Calculated properties

formula  method  remark  log10 k_fwd (s⁻¹ per site, unit coverages) at 200 °C  log10 k_fwd (s⁻¹ per site, unit coverages) at 300 °C  log10 k_fwd (s⁻¹ per site, unit coverages) at 400 °C  log10 of the backward rate constant in site⁻¹ s⁻¹ at 300 °C and unit coverages
step in which adsorbed Ir(CH₂CHCH₂)₃ and adsorbed O react to give adsorbed Ir(CH₂CHCH₂)₂ and adsorbed CH₂CH(CH₂)O on Ir(100)  harmonic transition-state theory on RPBE//rev-vdW-DF2  only an estimate, as no saddle converged  10.2  10.6  10.9  -13.1